| formula | symmetry | system | functional | bond length H-Zr (at the defect) [Å] |
|---|---|---|---|---|
| monoclinic HfZrO4 (HZO) | No. 7 | yttrium-hydrogen pair (Y_Hf–H_i), polar orthorhombic phase, alternating Hf and Zr (001) layers, charge state -2, C1 symmetry | HSE06 at r2SCAN's lattice | 1.995 |